BaCaBiTaO6 (R3)
functional: DFT (PBEsol)
remark: without LO-TO splitting
top optical phonon: 749 cm⁻¹